## ferroelectric orthorhombic (Pca2_1) Hf0.5Zr0.5O2(111) sandwiched between short-circuited Pt(111) electrodes, 6 cation planes thick, ordered alloy, fcc Pt strained to fit the film, abrupt single-domain model, polarization counted from cubic fluorite, polarized from bottom to top, with one O vacancy just above cation plane 4 from the bottom (by its place in the cubic fluorite), on a site that is threefold in the bulk, one per 45 Å², neutral cell, planes counted from the interface that the polarization points away from
r2SCAN+rVV10 results
remark: not checked against measurements; an electrode reconstructed; the defect may be spread over several sites
ΔE_band relative to E_F at cation plane no. 1 (defective − defect-free): -0.23 eV
ΔE_band relative to E_F at cation plane no. 2 (defective − defect-free): -0.24 eV
ΔE_band relative to E_F at cation plane no. 3 (defective − defect-free): -0.45 eV
ΔE_band relative to E_F at cation plane no. 4 (defective − defect-free): -0.45 eV
ΔE_band relative to E_F at cation plane no. 5 (defective − defect-free): -0.40 eV
ΔE_band relative to E_F at cation plane no. 6 (defective − defect-free): -0.14 eV

## bond scission of adsorbed CH3CH(CH3)NCHCHNC(CH3)CH3 that gives CH3C(CH3)NCHCH* and CH3CH(CH3)N* on the Al-terminated (10-11) surface of Ni2Al3
r2SCAN+rVV10//rev-vdW-DF2 results
remark: not checked against measurements
ΔE of reaction with adsorbates at infinite separation: -0.57 eV

## HZO in Cmmm, orthorhombic, As at an interstitial site
DFT-HSE06 results
remark: a lower state may be missing; a charge may not be stable; the carriers may be the host's own; the host's gap may be too narrow; this method missed its lab check
E_c − ε(4−/5−): 0.33 eV

## cubic yttrium oxide, F incorporated on the O sublattice complexed with a vacant O site, charge 0, spin 1/2, about C1 symmetry, nucleus: Y with 6 O at 2.24 to 2.36 Å, 3.76 Å from the atom with the most spin
DFT-HSE06 results
remark: hardly checked against measurements for such a metal; the orbital term is left out, and may be large; the isotropic part lacks core polarization
⁸⁹Y isotropic hyperfine coupling constant: -11.5 MHz
Y-89 axial HFCC b (A∥ = a_iso + 2b): -2.03 MHz

## cubic zinc selenide in F-43m, cubic, Fe substituting for Zn at an undissociated screw dislocation, b = 1/2⟨110⟩, line direction ⟨110⟩, lowest-energy core structure found, one defect per 16.0 Å of line
DFT-r2SCAN results
nearest-neighbour distance of Fe in the bulk, charge state 0: 2.46 Å
Löwdin charge of Fe in the bulk, charge state 0: 1.00 e
m_Hirshfeld(Fe) in the bulk, q = 0: 3.48 μ_B
relaxation volume Ω_rel in the bulk for charge state 0: 0.8 Å³

## cubic carbon in Fd-3m, cubic, Ag substitutional, charge +2, spin 1/2, about C3v symmetry, nucleus: C with 4 C at 1.52 to 1.54 Å, 3.64 Å from the atom with the most spin, mean of 3 alike
DFT-HSE06 results
A_iso(¹³C): 8.80 MHz
¹³C anisotropic hyperfine parameter b (A∥ = a + 2b): 1.73 MHz
N↑ − N↓ in the atom's Voronoi cell: 0.011 electrons
net s-electron spin within the atom's projector augmented-wave sphere: 0.001 electrons
p contribution to the site's PAW-sphere spin magnetisation: 0.007 electrons

## cubic copper in Fm-3m, cubic, pair of substitutional cobalt (replacing copper) and interstitial carbon atoms, cell with 108 lattice sites, defect–defect distance 4.03 Å, 1 bridging host atom, C 6-fold coordinated to Cu
RPBE on rescaled r2SCAN geometries results
remark: not checked against measurements
E_bind (> 0 attractive, < 0 repulsive): 0.022 eV

## V_O + 2 H near the a-HfO2/a-InGa3Zn2O8 interface, z = 0.7 Å into amorphous InGa3Zn2O8, with z = 0 at interface 1
DFT-r2SCAN results
remark: one site in one model; a nearby site is lower; a lower state of another sort isn't counted; a lower structure may be missing; the passivant doesn't stay bonded at the defect; includes a wider rearrangement of the stack; not checked against measurements
E_bind (>0 if bound) with respect to 2 separate H_i at 4.9 Å inside a-InGa3Zn2O8, E_F at the a-InGa3Zn2O8 valence-band maximum: -0.86 eV
E_b (positive = bound) vs. 2 isolated interstitial H atoms 4.9 Å into a-InGa3Zn2O8, E_F at midgap of a-InGa3Zn2O8: -0.86 eV
binding energy (positive if bound) relative to 2 separate atoms of interstitial H 4.9 Å into the amorphous InGa3Zn2O8, Fermi level at the CBM of amorphous InGa3Zn2O8: -0.86 eV

## clean (110)-oriented InP surface, reaction N (adatom) + P (top layer) → N (top layer) + P (adatom) (incorporation of an adatom), 1.47 nm² surface cell
HSE06-D3(BJ)//r2SCAN+rVV10 results
remark: not checked against measurements; includes a rearrangement of the surface
incorporation energy (negative if favorable): 0.41 eV

## an O vacancy near the interface of GeO2 on Ge(001), 0.6 Å into the amorphous GeO2 from interface 1, total charge 0, reaction: among the atoms of Ge-Ge + NH3, a step that breaks N-H and forms Ge-H
r2SCAN+rVV10 results
remark: one path at one site in one model; an end point may not be fully relaxed; the path dips below its start; not checked against measurements
energy of the reaction-path starting point relative to the neutral site and NH3 at infinite separation: -0.87 eV

## B_Si–H complex near the Si(001)/SiO2 interface, depth in Si = 7.8 Å, relative to interface 1
HISS results
remark: one site in one model; not checked against measurements
hydrogen binding energy (positive when bound, relative to the free atom) for a charge-conserving reaction at q = -1: 0.96 eV
BE relative to gas-phase atomic H (E_F − E_V = 0 in Si, positive = favorable binding): 2.60 eV
E_b vs. free H atom (E_F at Si midgap, positive if bound): 1.90 eV
E_b vs. free H atom (E_F = E_C of Si, positive if bound): 1.20 eV

## non-crystalline In–Ga–Zn oxide with [In]:[Ga]:[Zn] = 1:1:2, O atom (bonded to 1 Ga and 3 Zn; 3.69 Å from the defect) at an O vacancy holding two H (charge 0; as two H on metals; the missing O was bonded to 1 Ga and 2 Zn; nearest metals Ga at 1.9 Å, Zn at 1.9 Å, Zn at 2.1 Å, Zn at 3.1 Å and Ga at 3.3 Å)
LAK on r2SCAN geometries results
remark: such values missed their lab check; a learned potential made the glass
¹⁷O QCC (C_Q): 1.83 MHz

## the reaction WCl6(g) + 3 CH3CH(CH3)OH(g) → W(s) + 3 CH3C(CH3)O(g) + 6 HCl(g)
ωB97M(2) with measured sublimation enthalpies results
remark: the same calculation in ωB97M-V missed its lab check
reaction enthalpy ΔH at T = 298 K: 2.09 eV

## reaction Al(CH3CH(CH2)CH3)2(iPr-amd)* → Al(CH3CH(CH2)CH3)(iPr-amd)* + CH3CH(CH2)CH3* on Al/Cu-terminated θ-CuAl2(101), iPr-amd: N,N'-diisopropylacetamidinate
harmonic transition-state theory on r2SCAN+rVV10//rev-vdW-DF2 results
remark: the same calculation in rev-vdW-DF2 missed its lab check on barriers
decadic logarithm of the forward rate coefficient in s⁻¹ at 200 °C: 8.6
decadic logarithm of the forward rate coefficient in s⁻¹ at 300 °C: 9.2
decadic logarithm of the forward rate coefficient in s⁻¹ at 400 °C: 9.7
log10 of the backward rate constant in site⁻¹ s⁻¹ at 300 °C and unit coverages: -0.4
log10 of the reactive uptake coefficient per gas-surface collision at T = 300 °C: -0.8

## bare Co(0001) substrate, ordered monolayer of the thiol C12H10S (R-SH → RS* + ½ H2, R = biphenyl-4-yl), areal density 4.76 nm⁻², 2-molecule supercell
rev-vdW-DF2 results
remark: this kind of calculation missed its lab check; such tilts were far too large
avg. tail tilt vs. surface normal: 12.5 °

## surface decomposition Ta(CH2)* → Ta* + CH2* on ε-phase TaN(10-11) terminated by N
r2SCAN+rVV10//rev-vdW-DF2 results
remark: this method puts whole depositions too far uphill
ΔE of reaction with adsorbates at infinite separation: 0.48 eV

## non-crystalline In–Ga–Zn oxide with [In]:[Ga]:[Zn] = 10:1:1, O atom (bonded to 4 In; 2.97 Å from the defect) at an O vacancy (charge +2; the missing O was bonded to 4 In; nearest metals In at 2.2 Å, In at 2.4 Å, In at 2.7 Å, In at 2.8 Å and In at 3.5 Å)
HSE06 on r2SCAN geometries results
remark: such values missed their lab check; a learned potential made the glass
¹⁷O QCC (C_Q): 4.44 MHz

## cubic scandium trialuminide in Pm-3m, cubic, L12, (001)[100] shear, remaining stress components relaxed to zero
DFT-r2SCAN results
minimum eigenvalue of the acoustic tensor at 17.5% shear strain: 13.1 GPa
minimum eigenvalue of the acoustic tensor at 21% shear strain: 12.6 GPa

## (101)-oriented alpha-cristobalite SiO2 with a silanol number of 4.9 OH/nm2 (all single silanols), reaction O-Y(MeCp)2* + H2O → O-Y(MeCp)(OH)* + MeCpH (co-reactant's ligand exchange; following O-H* + Y(MeCp)3 → O-Y(MeCp)2* + MeCpH; the grafted Y is bonded to one O and one OH of the surface), 1.63 nm² supercell
transition-state theory on RPBE//r2SCAN+rVV10 results
remark: r2SCAN+rVV10 missed its lab check on barriers
log10 of the reaction rate per free site (s⁻¹) from the gas phase at 1 Torr and 200 °C: 2.1
log10 of the reaction rate per free site (s⁻¹) from the gas phase at 1 Torr and 300 °C: 2.1
log10 of the reaction rate per free site (s⁻¹) from the gas phase at 1 Torr and 400 °C: 2.2
common logarithm of the rate coefficient in s⁻¹ for reaction from the adsorbed state at T = 100 °C: 2.6
common logarithm of the rate coefficient in s⁻¹ for reaction from the adsorbed state at T = 200 °C: 4.6
common logarithm of the rate coefficient in s⁻¹ for reaction from the adsorbed state at T = 300 °C: 5.9

## cubic dysprosium oxide, Au at an interstitial site
DD-RSH-CAM results
remark: a lower state may be missing; the carriers may be the host's own; a further charge may be stable; this method missed its lab check
lowest stable charge state: -1 e

## non-crystalline In–Ga–Zn oxide with [In]:[Ga]:[Zn] = 1:3:2, Ga atom (bonded to 4 O; 3.44 Å from the defect) at an O vacancy (charge +2; the missing O was bonded to 2 Ga and 1 Zn; nearest metals Ga at 2.0 Å, Zn at 2.2 Å, Ga at 2.2 Å, Ga at 2.9 Å and Ga at 2.9 Å)
LAK on r2SCAN geometries results
remark: such values missed their lab check; a learned potential made the glass
⁷¹Ga C_Q: 13.9 MHz

## clean (001) face of TiSi2 in the C54 structure, surface Si atom (bonded to Si and 4 Ti, and to W of the adsorbate; level with the adsorbate-free surface's top heavy atom) beside intact adsorbed W(NtBu)2(NMe2)2, surface coverage 0.64 nm⁻²
r2SCAN+rVV10 results
remark: the thin slab distorts; the surface is metastable, as it has a lower form; partly dissociated, with a bond stretched by over 18%; a bond of the surface opens
Si-Si bond distance: 2.51 Å
length of the shortest silicon–titanium bond: 2.59 Å
d_max(Si–Ti): 2.72 Å
Si–W bond length to the adsorbate: 2.55 Å

## amorphous GaZnO_x (Ga/Zn = 1/1), O atom (bonded to 2 Ga and 2 Zn; to 1 Ga and 2 Zn without the defect; 3.10 Å from the defect) at interstitial H (charge -1; as H on metal; nearest metals Zn at 1.7 Å, Zn at 1.7 Å, Ga at 3.1 Å, Ga at 3.2 Å and Ga at 3.4 Å)
DFT-r2SCAN results
remark: not checked against measurements; a learned potential made the glass; usually not the lowest form at this charge; without the cell's charged background, about 0.2 eV higher per unit of positive charge; with the core hole its sign may differ
initial-state O 1s binding energy relative to the average for oxygen in the defect-free film: -0.16 eV
initial-state chemical shift of the O 1s XPS binding energy from the same atom's defect-free value: -0.01 eV

## solid C3H9B3Cl9N3Si3 (SMILES Cl[Si](Cl)(Cl)CB1NB(C[Si](Cl)(Cl)Cl)NB(C[Si](Cl)(Cl)Cl)N1), molecular solid, space group: R3c, formula units per primitive cell: 2
r2SCAN-D4//rev-vdW-DF2 results
remark: the same calculation in rev-vdW-DF2 missed its lab check on differences between like compounds; melting and decomposition are ignored
log10 vapour pressure (Pa) at 25 °C: -4.8
log10 vapour pressure (Pa) at 150 °C: 2.0
log10 vapour pressure (Pa) at 200 °C: 3.8
log10 vapour pressure (Pa) at 250 °C: 5.1
temperature at which the vapour pressure of the solid reaches 1 Torr: 425 K